At the PBEsol level, substitutional manganese on the gallium site (site 3 of 4) in Ga2InN3 (P3m1, #156) (substituted fraction x = 1/12) (remark: doubtful) shows a ΔE_sub of 1.72 eV.
According to LDA, Zr3HfSe8 (P-3m1, #164) has an E_form of -1.40 eV per atom.
At the PET-OMat-S (machine-learned potential) level, a neutral hydrogen interstitial in Zr2Hf3N5 (R-3m, #166) (30-atom supercell, referenced to the pure elements) shows a defect formation enthalpy ΔHf of 1.25 eV.
At the PBEsol level, Ca4OF6 (P4_2/nmc, #137) shows a volume of 14.3 A^3/atom.
At the r2SCAN level, Ga2Al2SbAs3 (Pm) (remark: doubtful: it includes the strain energy of another functional's geometry) shows an energy of mixing ΔE_mix (reference states: GaAlSb2 and GaAlAs2, both in space group R3m) of 21.87 meV atom⁻¹.
According to PET-OMat-S (machine-learned potential), NiCo3Pd2O6 (C2/m, #12) has a volume of 10.4 A^3/atom.
According to r2SCAN, substitutional antimony on the germanium site (site 1 of 5) in SnGe (Cm, #8) (substituted fraction x = 1/15) has a density of states within about 0.4 eV of the Fermi energy of 0.173 states/eV per atom.
According to PBE, Hg2Zn2Se2TeS (R3m) has a volume of 27.7 A^3/atom.
According to PBEsol+D3, an isolated sheet of rhombohedral BiI3 (R-3, #148) (3L) has an E_vac − E_CBM of 4.04 eV.
According to HSE06, an isolated sheet of HfSSe (remark: doubtful) has an E_vac − E_CBM of 5.47 eV.
At the LDA level, a Si-II(001) slab (4.0 Å thick film) shows an average nearest-neighbor distance of 2.384 Å, a slab thickness between the outermost nuclei of 2.491 Å and a closest atom–atom distance of 2.373 Å.
At the r2SCAN+rVV10 level, a MgSiN2(11-20) slab (R-3m, #166) (8.5 Å thick film) shows an ionization potential (IP) of 4.86 eV.
According to PBE, CoFeSi4 (R-3m, #166) has a density of states within about 0.4 eV of the Fermi energy of 0.574 states/eV per atom.
According to PBE, a HfY2SiO7(010) slab (Cm, #8) (13.8 Å thick film) (remark: doubtful: it includes the strain energy of another functional's geometry) has a γ_surf of 1.10 J/m².
At the PBE level, a fcc Ti(111) slab (14.2 Å thick film) shows an average nearest-neighbor distance of 2.824 Å, a slab thickness between the outermost nuclei of 11.65 Å and a closest atom–atom distance of 2.787 Å.
At the r2SCAN+D3(BJ) level, a neutral copper interstitial in 1T-TiSe2 (cell size N_atoms = 27) (remark: doubtful) shows a density of states within about 0.4 eV of the Fermi energy of 0.295 states/eV per atom.
According to PBE, a fluorite-type NiSi2(111) slab (6.3 Å thick film) has a density of states within about 0.2 eV of the Fermi energy of 0.457 states/eV per atom.
According to r2SCAN, a neutral Fe vacancy in BaFe2Al9 (P6/mmm) (24-atom cell) has a density of states within about 0.4 eV of the Fermi energy of 0.403 states/eV per atom.
At the HSE06 level, a sheet of InGaSSe (remark: doubtful) shows an ionization potential (IP) of 6.78 eV.
According to PBE, a CrTiSe2(10-10) slab (P-3m1, #164) (6.4 Å thick film) (remark: doubtful) has a density of states within about 0.2 eV of the Fermi energy of 0.374 states/eV per atom and a spin polarisation of the electronic states near the Fermi level of 21.00 %.
According to PBEsol, a neutral Co vacancy in CoNiSi4 (P4/mmm) (under -2% of biaxial strain in the (001) plane, 24-atom cell, from the pure elements) has a defect formation enthalpy ΔHf of 3.09 eV.
According to LDA, GaAlCu2S4 (I-4, #82) has an energy of mixing ΔE_mix (reference states: CuAlS2 and CuGaS2, both in space group I-42d) of 0.891 meV atom⁻¹.
According to PBE, substitutional titanium on the indium site (next to 1 As and 3 Sb) in GaInAsSb (P3m1, #156) (substituted fraction x = 1/8) has a lattice parameter a of 4.349 Å, a c-axis lattice parameter of 14.47 Å, an average of the 4 shortest interatomic distances from the doping site of 2.643 Å and a relative variation of the volume per atom of -0.958 %.
According to r2SCAN, a beta-NiAs2(001) slab (8.9 Å thick film) has a γ_surf of 1.15 J/m².